DFT results

scalar-relativistic MP2 gives a single gas-phase pair of neutral He and Se atoms (pair energy minus the sum of the isolated-atom energies, lowest state found) (remark: not checked against measurements) an interaction potential at an internuclear distance of 0.7 Å of 55.81 eV, an interaction potential at an internuclear distance of 0.8 Å of 32.73 eV, an interaction potential at an internuclear distance of 0.9 Å of 19.44 eV, an interaction potential at an internuclear distance of 1 Å of 11.78 eV, an interaction potential at an internuclear distance of 1.1 Å of 7.386 eV and an interaction potential at an internuclear distance of 1.2 Å of 4.866 eV.